Calculated properties

DFT-PBEsol gives Au4Ga3Bi3 in P3m1 (-0.5% biaxial strain in the (0001) plane) a density of electronic states g(E) within roughly 0.2 eV on either side of the Fermi level of 0.395 states/eV per atom, a strain energy per atom of 0.319 meV/atom and a mean in-plane normal stress in the tension-positive convention of -0.486 GPa. DFT-PBEsol predicts that YPd4Cu2Ga intermetallic in R-3m has a density of electronic states g(E) within roughly 0.2 eV on either side of the Fermi level of 0.446 states/eV per atom.